DFT results

Compound  Space group  System  Method  Calculated offset of the absorption edge above E$_{g}$ [eV]  Polarization anisotropy of the absorption onset [eV]  α(589 nm) [per μm]  Theoretical maximum solar cell efficiency for a film 500 nm thick [%]  Refractive index at a wavelength of 589 nm  Birefringence at a wavelength of 589 nm  experiment
SnO  Pmc21  gap: HSE06, wavelength: 589, thickness: 500  an independent-particle absorption spectrum (r2SCAN, shifted to HSE06's gap)  0.60  0.24  1.12  13.2  3.01  0.476  SnO (P4/nmm): refractive index 2.78 (at 589 nm)